Simulation summary

ordered Zr0.5Hf0.5MoSi2 [Pmm2], external pressure of 4 GPa | r2SCAN | volume per atom 15.9 Å³/atom
Bi2InN3 [Immm] | PET-OMAD-S (machine-learned potential) | volume per atom 15.2 Å³/atom
stannite Cu2CdSnS4 [I-42m] | PBEsol | E_form -0.44 eV per atom
potassium sodium sulfide (K5NaS3) [P-62m] | PBEsol | electron effective mass 0.30 m0